First-principles data

Mg2CuIn [P4/mmm] by GGA-PBEsol -> V/N 18.7 Å3/atom